Simulation summary

The (101) surface of tetragonal AlZr2 [I4/mcm] (4.2 Å thick) was studied in r2SCAN meta-GGA, where its workfunction equals 3.7 eV.
The (100) surface of tetragonal GaIn2P3 [I-4m2] (8.1 Å thick) was studied in PBEsol+D3(BJ) (remark: doubtful: it includes the strain energy of another functional's geometry), where its surface energy σ equals 1.0 J/m2.
The (100) surface of orthorhombic MoTi [Cmmm] (7.9 Å thick) was studied in PBE+rVV10L, where its near-Fermi-level density of states (DOS, window half-width ≈ 0.2 eV) equals 1.290 states/eV per atom.
Within r²SCAN+rVV10, a two-dimensional crystal of monoclinic HfS4V [P2/m] (1L) is found to have a calculated electronic band gap of 0.0 eV.
Within vdW-DF-cx, the (11-20) surface of hexagonal ordered Hf0.5Zr0.5N [P-6m2] (6.3 Å thick) is found to have a workfunction of 3.3 eV.
A neutral Ge monovacancy (site 1 of 3) in monoclinic ordered Sn0.25Ge0.75Se0.5Te0.5 [Pm] (32-atom simulation cell, with respect to the elemental phases) was studied in r2SCAN meta-GGA, where its energy of formation equals 0.4 eV.
ZrGeSi4N8 [Pm] was studied in MACE-MPA-0+D3(BJ) (machine-learned potential), where its formation enthalpy equals -1.0 eV atom⁻¹.
tetragonal ordered CdS0.5Se0.5 [P-4m2] was studied in Stillinger-Weber (force field), where its bulk modulus equals 57 GPa.
Within DFT (PBEsol), Al incorporated on the Si sublattice in cubic O4SiTi [F-43m] (25% Al substitution) is found to have a net magnetic moment of the simulation cell (spin only) of 0.929 μB and a maximum site-projected spin moment of 0.056 μB.
Within DFT-LDA, rhombohedral AlNaSSe [R3m] (remark: without LO-TO splitting) is found to have a maximum zone-center phonon frequency (no LO-TO splitting) of 411 cm⁻¹.
Within DFT (PBE), the (100) surface of matlockite-type BaClH (8.7 Å thick) is found to have a CBM depth below vacuum of 1.2 eV.
The (001) surface of cubic Al12Ta [Im-3] (3.8 Å thick) was studied in DFT (PBE), where its surface energy σ equals 1.2 J/m2.
The (001) surface of CaBi2 [Cmcm] (6.8 Å film) was studied in r2SCAN meta-GGA, where its workfunction equals 4.0 eV.
Al incorporated on the Ge sublattice in orthorhombic GeLi4OS3 [Cmc21] (1-in-4 replacement) was studied in DFT (PBE), where its lattice parameter a equals 9.622 Å, its cell parameter along the b axis equals 8.810 Å, its cell parameter along the c axis equals 6.961 Å, its avg. dopant–NN distance equals 1.779 Å and its per-atom volume change ΔV/V0 equals -0.712 %.
The (10-10) surface of trigonal Al2CNTi4 [P-3m1] (13.1 Å thick) was studied in MACE-MPA-0 (machine-learned potential), where its surface energy σ equals 2.5 J/m2.
orthorhombic ordered Cd0.5Zn0.5S0.75Te0.25 [Pmm2] was studied in DFT (PBE), where its average volume per atom equals 25 A^3/atom.